crystal & symmetry & case & method & result \\
\hline
Ag1 Al1 S2 & P3m1, trigonal & +1.5% strain applied along the [0001] axis & DFT-PBEsol & bulk modulus 84 GPa \\
Cd1 Mg1 S2 & P3m1, trigonal & -1.5% strain applied along the [0001] axis & DFT-PBEsol & ⟨ε_⊥⟩ 0.494 % \\